| Formula | Symmetry | Theory | Remark | Energy of formation [eV per atom] |
|---|---|---|---|---|
| Al₆TeO₁₂ | R3̄ | DFT (LDA) | doubtful: it includes the strain energy of another functional's geometry | -2.9 |
| titanium tantalum telluride TiTaTe₄ | P3̄m1 | rVV10 | doubtful: it includes the strain energy of another functional's geometry | -0.4 |